TiV2PtN (P4/mmm) by r²SCAN → number of 3d electrons per titanium atom in filled states 2.7, titanium 3d band centre (filled states only, Fermi level at zero) -2.46 eV, number of 3d electrons per vanadium atom in filled states 3.7, vanadium 3d band centre (filled states only, Fermi level at zero) -1.97 eV, number of 5d electrons per platinum atom in filled states 8.9, platinum 5d band centre (filled states only, Fermi level at zero) -3.68 eV
MnC4H4O4·4H2O (P-1) by r2SCAN+U+rVV10 → number of 3d electrons per manganese atom in filled states 5.1, centroid of the occupied Mn 3d PDOS (E_VBM = 0) -1.89 eV, number of 1s electrons per hydrogen atom in filled states 0.5, centroid of the occupied H 1s PDOS (E_VBM = 0) -6.63 eV, number of 2p electrons per carbon atom in filled states 2.3, centroid of the occupied C 2p PDOS (E_VBM = 0) -5.61 eV
BaSrMgNbO6 (F-43m) by r²SCAN → number of 5p electrons per barium atom in filled states 5.9, barium 5p band centre (filled states only, Fermi level at zero) -10.05 eV, number of 4d electrons per niobium atom in filled states 2.6, niobium 4d band centre (filled states only, Fermi level at zero) -3.29 eV, number of 2p electrons per oxygen atom in filled states 5.1, oxygen 2p band centre (filled states only, Fermi level at zero) -1.77 eV
KAgPd2F8 (P2/m) by r²SCAN → number of 3p electrons per potassium atom in filled states 6.0, centroid of the occupied K 3p PDOS (E_VBM = 0) -10.91 eV, number of 4d electrons per silver atom in filled states 9.8, centroid of the occupied Ag 4d PDOS (E_VBM = 0) -1.11 eV, number of 4d electrons per palladium atom in filled states 8.0, centroid of the occupied Pd 4d PDOS (E_VBM = 0) -2.83 eV